DFT results

formula, symmetry, case, theory, remark, result, expt.
B2 PdCu, Pm-3m, "Pb substituting for Pd, 1 in 16", r2SCAN+SOC, doubtful, density of states within about 0.4 eV of the Fermi level 0.509 states/eV per atom, -
trigonal ordered Pb2CdSe2.5Te0.5, #164, "neutral Vac_{Pb} center (site 2 of 2), pure-element reservoirs, 36-atom supercell", DFT (LDA), doubtful: it includes the strain energy of another functional's geometry, defect formation energy 2.10 eV, -
rhombohedral silver indium selenide AgInSe2, #166, "As_{Ag} center, 1 of 13 replaced", DFT-HSE06, -, calculated widest gap near the Fermi level 0.306 eV; calculated gap between filled and empty levels 0.000 eV, "undoped AgInSe2 (chalcopyrite, I-42d): band gap = 1.24 eV (300 K)"
tetragonal Ru-Pt-Ni-Al compound RuPtNi2Al4, #99, "(1 1 0)-oriented surface, film thickness 8.5 Å", DFT-PBEsol, -, density of states within about 0.2 eV of the Fermi level 0.434 states/eV per atom, -
monoclinic ordered W0.75Mo0.25Se1.75Te0.25, #6, "S_{Se} center (site 5 of 7), 1 of 28 replaced", HSE06+D3(BJ), -, calculated widest gap near the Fermi level 1.100 eV; calculated gap between filled and empty levels 1.100 eV, -
hexagonal Co-Pd-Ni compound Co2PdNi, #187, "(11-20)-oriented surface, film thickness 3.8 Å", DFT-r2SCAN, -, surface energy 2.10 J/m², -
orthorhombic lithium scandium niobium nitride LiSc2NbN4, #42, -, r2SCAN+D3(BJ), -, mean electron mass 0.53 electron masses, -
monoclinic La4As2SbBi, #10, -, DFT-r2SCAN, -, lattice constant a 7.820 Å; lattice constant b 4.516 Å; lattice constant c 7.877 Å, -
monoclinic indium gallium selenide InGaSe3, #9, "(0 1 0)-oriented surface, film thickness 11.9 Å", SOGGA, -, electron affinity 4.53 eV, -
tetragonal Ba2Cu2CoO2S2, #139, "neutral He_{i} center, 36 atoms/cell", DFT-HSE06, -, largest spin moment on one atom 2.571 μB, -
hexagonal iridium boride IrB3, #194, "C_{B} center (6-fold site), 1 of 54 replaced", r2SCAN+D3(BJ), -, density of states within about 0.4 eV of the Fermi level 0.380 states/eV per atom, -
SrCaSiO4, P21/m, "neutral Li interstitial, 28-atom cell", DFT-r2SCAN, -, largest shift of a host atom 0.320 Å, -
orthorhombic ordered Ga0.125Al0.875As, #38, -, DD-r2SCANH, -, calculated widest gap near the Fermi level 2.347 eV; calculated gap between filled and empty levels 2.347 eV, -
hexagonal Zr4GaGeC2, #187, "neutral Vac_{C} center, 32 atoms/cell", BEEF-vdW, -, density of states within about 0.4 eV of the Fermi level 0.442 states/eV per atom, -
Ti5Ge, Cmmm, "(010) surface, 19.1 Å film", DFT-PBEsol, -, work function 4.60 eV, -
tetragonal W-Rh-Sn compound WRh6Sn, #123, "Mo_{W} center, 1 of 4 replaced", DFT-r2SCAN, -, density of states within about 0.4 eV of the Fermi level 0.637 states/eV per atom, -